DFT results

LaZrGe3 [P63/mmc] by r²SCAN => R at λ = 450 nm 50 %, R at λ = 550 nm 50 %, R at λ = 633 nm 51 %, R at λ = 650 nm 51 %
Mg2RhAg [Fm-3m] by r²SCAN => R at λ = 450 nm 44 %, R at λ = 550 nm 58 %, R at λ = 633 nm 67 %, R at λ = 650 nm 68 %
Rh6SiB3 [P21/m] by r²SCAN => R at λ = 450 nm 41 %, R at λ = 550 nm 46 %, R at λ = 633 nm 53 %, R at λ = 650 nm 54 %
Hf2TaBi [P4/mmm] by r²SCAN => R at λ = 450 nm 49 %, R at λ = 550 nm 49 %, R at λ = 633 nm 53 %, R at λ = 650 nm 54 %
Ti2Nb6Sn [C2/m] by r²SCAN => R at λ = 450 nm 54 %, R at λ = 550 nm 57 %, R at λ = 633 nm 60 %, R at λ = 650 nm 61 %
Lu2Sc3S6 [C2/m] by r²SCAN => R at λ = 450 nm 11 %, R at λ = 550 nm 8 %, R at λ = 633 nm 24 %, R at λ = 650 nm 29 %
Ca4Pt2Ag [R-3m] by r²SCAN => R at λ = 450 nm 43 %, R at λ = 550 nm 63 %, R at λ = 633 nm 60 %, R at λ = 650 nm 58 %
Ba2NiC2 [P-3m1] by r²SCAN => R at λ = 450 nm 37 %, R at λ = 550 nm 36 %, R at λ = 633 nm 34 %, R at λ = 650 nm 33 %
CsCl-type ThBi by r2SCAN+rVV10 => R at λ = 450 nm 59 %, R at λ = 550 nm 53 %, R at λ = 633 nm 49 %, R at λ = 650 nm 48 %
Ca2Ag2Zn15 [R-3m] by r²SCAN => R at λ = 450 nm 69 %, R at λ = 550 nm 67 %, R at λ = 633 nm 68 %, R at λ = 650 nm 69 %
HfTiCAs [P63mc] by r²SCAN => R at λ = 450 nm 42 %, R at λ = 550 nm 43 %, R at λ = 633 nm 42 %, R at λ = 650 nm 43 %
Y2RhPtIn4 [Amm2] by r²SCAN => R at λ = 450 nm 50 %, R at λ = 550 nm 50 %, R at λ = 633 nm 53 %, R at λ = 650 nm 54 %
Mg4AlB10 [P6/mmm] by r²SCAN => R at λ = 450 nm 35 %, R at λ = 550 nm 40 %, R at λ = 633 nm 49 %, R at λ = 650 nm 51 %
La3Ni2In3 [C2/m] by r²SCAN => R at λ = 450 nm 53 %, R at λ = 550 nm 54 %, R at λ = 633 nm 55 %, R at λ = 650 nm 56 %
Tb2Al [Pnma] by r²SCAN => R at λ = 450 nm 48 %, R at λ = 550 nm 53 %, R at λ = 633 nm 53 %, R at λ = 650 nm 53 %
CaPdAgSn [F-43m] by r²SCAN => R at λ = 450 nm 49 %, R at λ = 550 nm 70 %, R at λ = 633 nm 60 %, R at λ = 650 nm 57 %
Sc5Mg2Ir2In [P4/mbm] by r²SCAN => R at λ = 450 nm 46 %, R at λ = 550 nm 49 %, R at λ = 633 nm 50 %, R at λ = 650 nm 50 %
Mg6PtAu5 [Immm] by r²SCAN => R at λ = 450 nm 84 %, R at λ = 550 nm 86 %, R at λ = 633 nm 85 %, R at λ = 650 nm 85 %
Sc2AsSe [R-3m] by r²SCAN => R at λ = 450 nm 33 %, R at λ = 550 nm 28 %, R at λ = 633 nm 25 %, R at λ = 650 nm 25 %
Ba2Pd3PtGa4 [P-4m2] by r²SCAN => R at λ = 450 nm 50 %, R at λ = 550 nm 62 %, R at λ = 633 nm 67 %, R at λ = 650 nm 69 %
V9Cu [Cmmm] by r²SCAN => R at λ = 450 nm 51 %, R at λ = 550 nm 53 %, R at λ = 633 nm 53 %, R at λ = 650 nm 54 %
TaNiRhPt [I-4m2] by r²SCAN => R at λ = 450 nm 57 %, R at λ = 550 nm 53 %, R at λ = 633 nm 50 %, R at λ = 650 nm 50 %
PuGe3 [Pm-3m] by r²SCAN => R at λ = 450 nm 64 %, R at λ = 550 nm 69 %, R at λ = 633 nm 70 %, R at λ = 650 nm 69 %
Pd2Pt3Al3 [Immm] by r²SCAN => R at λ = 450 nm 51 %, R at λ = 550 nm 59 %, R at λ = 633 nm 63 %, R at λ = 650 nm 63 %
Sr2AuZn2 [C2/m] by r²SCAN => R at λ = 450 nm 56 %, R at λ = 550 nm 61 %, R at λ = 633 nm 70 %, R at λ = 650 nm 71 %
La2Zn2Ga [C2/m] by r²SCAN => R at λ = 450 nm 57 %, R at λ = 550 nm 59 %, R at λ = 633 nm 58 %, R at λ = 650 nm 58 %
Ba2PdAu3Al4 [P-4m2] by r²SCAN => R at λ = 450 nm 58 %, R at λ = 550 nm 64 %, R at λ = 633 nm 67 %, R at λ = 650 nm 67 %
CaPd5Ga2 [Immm] by r²SCAN => R at λ = 450 nm 59 %, R at λ = 550 nm 59 %, R at λ = 633 nm 59 %, R at λ = 650 nm 59 %
Mg7Sn5 [C2/m] by r²SCAN => R at λ = 450 nm 65 %, R at λ = 550 nm 56 %, R at λ = 633 nm 56 %, R at λ = 650 nm 55 %
MgAuAs [F-43m] by r²SCAN => R at λ = 450 nm 37 %, R at λ = 550 nm 35 %, R at λ = 633 nm 35 %, R at λ = 650 nm 35 %
Ba2Pd4ZnSn3 [P-4m2] by r²SCAN => R at λ = 450 nm 38 %, R at λ = 550 nm 62 %, R at λ = 633 nm 63 %, R at λ = 650 nm 63 %
Zr3Pt2AuAl3 [P-62m] by r²SCAN => R at λ = 450 nm 56 %, R at λ = 550 nm 55 %, R at λ = 633 nm 55 %, R at λ = 650 nm 56 %